Task: estimate the harmonic transition-state theory on optB88-vdW//rev-vdW-DF2 result for the surface reaction MoO2Cl2(ads) + Si(ads) → MoO2Cl(ads) + SiCl(ads) on Mo(111) (remark: the same calculation in rev-vdW-DF2 missed its lab check on barriers).
Answer: log10(kf/s⁻¹) at 200 °C, per site at unit coverages 7.4, log10(kf/s⁻¹) at 300 °C, per site at unit coverages 8.6 and log10(kf/s⁻¹) at 400 °C, per site at unit coverages 9.5

Q: What does harmonic transition-state theory on RPBE//rev-vdW-DF2 give for the reaction Ru(CH2CHCHCH2)(PhEt)* + O* → Ru(CH2CHCCH2)(PhEt)* + OH* on Ru(10-15) (PhEt: ethylbenzene)?
A: The log10(kf/s⁻¹) at 200 °C, per site at unit coverages is -10.9, the log10(kf/s⁻¹) at 300 °C, per site at unit coverages is -6.9, the log10(kf/s⁻¹) at 400 °C, per site at unit coverages is -4.0 and the log10 of the reverse rate constant in s⁻¹ at 300 °C, per site at unit coverages is -12.0.